First-principles data

Q: What does r²SCAN give for Sc₇AsS₅(001) surface (#63) (terminated by a half layer of ScAs over Sc)?
A: The work function is 3.2 eV.

Task: estimate the r²SCAN result for C15b SnCu₄Mg(110) surface (terminated by 2 Cu over MgCu₂Sn).
Answer: work function 4.1 eV

In the lab, Pd2Si (P-62m) shows a work function of 5.1 eV (approximate mid-value of reported values).
Task: estimate the r²SCAN result for a (112̄1) slab of palladium silicide Pd₂Si (#189) (terminated by PdSi over 3 Pd).
Answer: work function 4.9 eV

Q: What does r²SCAN+rVV10 give for the (100) surface of CrW2Te2Se4 (Pc) (ending in Te over Cr)?
A: The work function is 4.7 eV.